First-principles data

* brookite (titania), +4.5% shear strain between [100] and [001]: PBEsol energy relative to the unstrained cell 7.001 meV/atom, shear stress 4.679 GPa